Q: What does r²SCAN give for an O atom (bonded to 2 Ga and 1 Zn; 3.35 Å from the defect) at interstitial H (charge -1; as a hydroxyl; nearest metals Ga at 2.5 Å, Ga at 2.6 Å, Ga at 2.6 Å, In at 2.7 Å and Ga at 3.4 Å) in amorphous In-Ga-Zn-O (In:Ga:Zn = 1:2:1) (remark: not checked against measurements; a learned potential made the glass; metals trap two of the electrons, and in HSE06 such forms are almost never as stable as charge +1; includes a lasting rearrangement of the glass; without the cell's charged background, about 0.2 eV higher per unit of positive charge; with the core hole its sign may differ)?
A: The initial-state contribution to the O 1s binding energy shift from the average over O atoms in the defect-free film is 0.19 eV and the change in the atom's initial-state O 1s binding energy on introducing the defect is 0.37 eV.